Computed values

| Crystal | Space group | Case | Functional | Result |
|---|---|---|---|---|
| SrCa4Ag2 | P21/m | (001) surface, 8.2 Å film | r2SCAN+SOC | work function 2.6 eV |
| YbAu₂Si₂ | - | thin (100)-oriented layer, about 11 Å thick, with nickel in place of the outermost gold | GGA-PBEsol | work function 4.2 eV |
| Ga₃Al₃P₄As₂ | P3m1, trigonal | neutral Ga-site vacancy (site 1 of 3), 48-atom supercell | optB88-vdW | largest spin moment on one atom 0.446 μB |
| WMo2Cr | P4/mmm | (110) surface, 4.3 Å film | HSE | density of states within about 0.2 eV of the Fermi level 0.757 states/eV per atom |